DFT results

r²SCAN on r²SCAN+rVV10 geometries run on α-cristobalite SiO2 (101) with silanol number αOH = 4.9 nm⁻² (single silanols), C atom (in C9H17N2O3Zr; bonded to H, 2 C and Zr; C-C 1.38 to 1.42 Å, C-Zr 2.53 Å) of the adsorbed product of the step O-Zr(C5H5)(NMe2)2* + O3 → O-Zr(NMe2)2(C5H5O3)* (earlier: ZrCp(NMe2)3 binds at O-H and loses NMe2 as HNMe2), coverage = 0.61/nm2 (remark: the product may have lower forms; less sure, as electrons probably drifted into a level that the hole pulls down) finished: net Bader charge of the core-ionized carbon atom, core-hole charge included = -1.25 e, screening electrons gained by the adsorbate with the core hole (Bader count, which overstates charge transfer) = 0.09
transition-state theory on ωB97M-V//r²SCAN+rVV10 run on Ge(001)-(2×1):H, reaction SiH3CH3(g) + H* → SiH2CH3* + H2(g) (exchange with a surface group; the two bonds swap partners) at a surface Ge atom, 2.56 nm² surface cell (remark: not checked against measurements) finished: log10 of the number of barrier crossings per second per free site from the gas at 1 Torr, 300 °C = -18.1, log10 of the number of barrier crossings per second per free site from the gas at 1 Torr, 400 °C = -15.0, log10 of the number of barrier crossings per second per free site from the gas at 1 Torr, 500 °C = -12.6, log k (base 10, s⁻¹) referenced to the adsorbed state, T = 300 °C = -10.3, log k (base 10, s⁻¹) referenced to the adsorbed state, T = 400 °C = -6.8, log k (base 10, s⁻¹) referenced to the adsorbed state, T = 500 °C = -4.3